[DFT-HSE06] tetragonal Ni2InBi [P4mm]: computed energy gap = 0.00 eV